Crystal; Space group; Case; Method; Remark; Result
TiCl(OH)2 → TiCl(OH) + OH (gas phase); -; -; ωB97M-V//ωB97X-D3(BJ); not checked against measurements; bond dissociation energy at 0 K 4.98 eV
amorphous Si3N4 with 4.3 NH2 and 4.3 NH per nm²; -; "H2 adsorbed on a full inhibitor layer of HCOOH (bound by HCOOH + NH2* → CHO2* + NH3; 4.3 per nm²), 1.16 nm² cell"; transition-state theory on optB88-vdW//r²SCAN+rVV10; "r2SCAN+rVV10 missed its lab check on layers' densities and losses; one patch of a glass that a learned potential made; the slab has a lower form"; "Arrhenius activation energy of molecular desorption (250 °C) 0.04 eV; log10 of the rate constant of molecular desorption in s⁻¹ (150 °C) 12.6; log10 of the rate constant of molecular desorption in s⁻¹ (250 °C) 12.7; log10 of the rate constant of molecular desorption in s⁻¹ (350 °C) 12.8; log10 of the rate constant of molecular desorption in s⁻¹ (450 °C) 12.8"
gas-phase reaction CoCp(CO)2 + H2O → Co(OH)(CO)2 + CpH; -; -; r²SCAN-D4//PBE0-D3(BJ); "not checked against measurements; the saddle lies below the separated products; the products need a change of spin; the barrier from the reactants' complex may be much higher"; activation enthalpy at 298 K (one step, from separated reactants) 145.2 kJ/mol
Ti; No. 194; randomly placed Al atoms on Ti sites, 12.0 per 100 lattice sites; GGA-PBEsol; -; "root-mean-square displacement of the atoms from their lattice sites 0.07 Å; largest principal strain against the perfect crystal at equal volume (in any cell, uncertain by up to 2 points) 0.4 %"
lone Cu ad-atom on Zr(0001); -; -; transition-state theory on PBEsol; "the same calculation in r2SCAN+rVV10 missed its lab check on barriers; only a scale, as the barrier is under 3 kT"; "rate per path of hopping in the easiest direction (25 °C) 2.8e+11 s⁻¹; rate per path of hopping in the easiest direction (100 °C) 4.1e+11 s⁻¹; rate per path of hopping in the easiest direction (250 °C) 6.3e+11 s⁻¹; rate per path of hopping in the easiest direction (400 °C) 8e+11 s⁻¹"
Ge; -; O–vacancy defect pair (O_i–v_Ge), at the measured lattice, charge -1, spin 1/2, about Cs symmetry, nucleus: Ge with 4 Ge at 2.45 to 2.49 Å, 4.3 Å from the atom with the most spin; HSE06 hybrid DFT; "probably depends on the cell's size; sensitive to the k-mesh"; "net spin on the atom (in its Voronoi cell) 0.035 electrons; net s spin on the atom (in its PAW sphere) 0.005 electrons; net p spin on the atom (in its PAW sphere) 0.014 electrons; net d spin on the atom (in its PAW sphere) 0.001 electrons"
atomic O coadsorbed with 7.1 preadsorbed N atoms per nm² on Mo(110); -; 1.12 nm² cell; r²SCAN+rVV10//rev-vdW-DF2; "the same calculation in rev-vdW-DF2 missed its lab check on clean surfaces; the layer rearranges into a higher form than its reference, and a lower one may exist"; "formation energy (against H2O(g) and H2(g)) -1.37 eV; change in adsorption energy from the clean surface (positive if weaker) 0.55 eV"
wurtzite AlN with Lu on 16.7% of the cation sites; -; (0001) film at -1% biaxial strain, one quasi-random Al40Lu8N48 cell, uniform polarization reversal through the layered hexagonal structure; r²SCAN+rVV10; -; "volume per cation site (at the transition state) 20.20 Å³; c/a ratio (at the transition state) 1.458; theoretical band gap (at the transition state) 2.66 eV"